DFT results

1. low-density non-crystalline InGaZnO<sub>4</sub> (mass density 4.75 g/cm³), Ga atom (bonded to 5 O at 1.85 to 2.00 Å), no defects, quench #1: DFT-r2SCAN (remark: such values missed their lab check; a learned potential made the glass) ⁷¹Ga NMR quadrupolar coupling parameter C_Q 17.2 MHz, η (EFG) 0.33